| Formula | Space group | System | Functional | E_vac − E_F [eV] |
|---|---|---|---|---|
| cubic Ni₃La₃Sb₄ | I4̄3d, No. 220 | (110) facet, NM calculation | r²SCAN | 3.82 |
| trigonal In₂Hf₆N | P3̄m1, No. 164 | (0001) facet | r²SCAN | 4.16 |